Q: What does r2SCAN meta-GGA give for the 121Sb Mössbauer spectrum of Li3NdSb2 (P-3m1)?
A: The isomer shift against InSb (Sb) is 1.59 mm/s, the quadrupole coupling (Sb) is -0.44 mm/s, the field gradient Vzz (Sb) is 1.00 ×10²¹ V/m² and the field gradient's asymmetry (Sb) is 0.00.

Q: What does r2SCAN meta-GGA give for the 121Sb Mössbauer resonance in Ca2RuSbO6 (P21/c)?
A: The isomer shift against InSb (Sb) is 7.06 mm/s, the quadrupole coupling (Sb) is 1.70 mm/s, the field gradient Vzz (Sb) is -3.88 ×10²¹ V/m² and the field gradient's asymmetry (Sb) is 0.74.

Task: estimate the r2SCAN meta-GGA result for the 121Sb Mössbauer spectrum of Li3YbSb2 (P-3m1).
Answer: isomer shift against InSb (Sb) 1.34 mm/s, quadrupole coupling (Sb) -2.75 mm/s, field gradient Vzz (Sb) 6.27 ×10²¹ V/m² and field gradient's asymmetry (Sb) 0.01

Q: What does r²SCAN+rVV10 give for the 121Sb Mössbauer spectrum of GaSbS3 (P21/c)?
A: The isomer shift against InSb (Sb) is -5.18 mm/s, the quadrupole coupling (Sb) is 10.73 mm/s, the field gradient Vzz (Sb) is -24.5 ×10²¹ V/m² and the field gradient's asymmetry (Sb) is 0.47.

Task: estimate the r²SCAN+rVV10 result for the 121Sb Mössbauer resonance in rhombohedral antimony.
Answer: isomer shift against InSb (Sb) -2.62 mm/s, quadrupole coupling (Sb) 2.61 mm/s, field gradient Vzz (Sb) -5.95 ×10²¹ V/m² and field gradient's asymmetry (Sb) 0.00

Q: What does r²SCAN+rVV10 give for the 121Sb Mössbauer spectrum of RbPu2SbS8 (Cm)?
A: The isomer shift against InSb (Sb) is -4.19 mm/s, the quadrupole coupling (Sb) is 9.40 mm/s, the field gradient Vzz (Sb) is -21.4 ×10²¹ V/m² and the field gradient's asymmetry (Sb) is 0.64.

Task: estimate the r2SCAN meta-GGA result for the 121Sb Mössbauer spectrum of Pd2Pt5Sb (Pbam).
Answer: isomer shift against InSb (Sb) 1.86 mm/s, quadrupole coupling (Sb) 2.18 mm/s, field gradient Vzz (Sb) -4.98 ×10²¹ V/m² and field gradient's asymmetry (Sb) 0.70

Task: estimate the r²SCAN+rVV10 result for the 121Sb Mössbauer resonance in LaIrSb2 (Cmmm).
Answer: isomer shift against InSb (Sb) 0.26 mm/s, quadrupole coupling (Sb) -10.97 mm/s, field gradient Vzz (Sb) 25.0 ×10²¹ V/m² and field gradient's asymmetry (Sb) 0.29

Q: What does r2SCAN meta-GGA give for the 121Sb Mössbauer resonance in Rb2Ga2Sb2O7 (P-3m1)?
A: The isomer shift against InSb (Sb) is -1.08 mm/s, the quadrupole coupling (Sb) is 14.63 mm/s, the field gradient Vzz (Sb) is -33.4 ×10²¹ V/m² and the field gradient's asymmetry (Sb) is 0.00.

Task: estimate the r²SCAN+rVV10 result for the 121Sb Mössbauer resonance in LaAg2SbSe4 (Imma).
Answer: isomer shift against InSb (Sb) -7.60 mm/s, quadrupole coupling (Sb) 0.75 mm/s, field gradient Vzz (Sb) -1.70 ×10²¹ V/m² and field gradient's asymmetry (Sb) 0.13

Q: What does r2SCAN meta-GGA give for the 121Sb Mössbauer resonance in SrLaCuSbO6 (Pc)?
A: The isomer shift against InSb (Sb) is 7.76 mm/s, the quadrupole coupling (Sb) is 3.62 mm/s, the field gradient Vzz (Sb) is -8.26 ×10²¹ V/m² and the field gradient's asymmetry (Sb) is 0.19.

Q: What does r²SCAN+rVV10 give for the 121Sb Mössbauer resonance in Rb3CeSb2Te6 (C2/m)?
A: The isomer shift against InSb (Sb) is -7.26 mm/s, the quadrupole coupling (Sb) is 0.80 mm/s, the field gradient Vzz (Sb) is -1.83 ×10²¹ V/m² and the field gradient's asymmetry (Sb) is 0.02.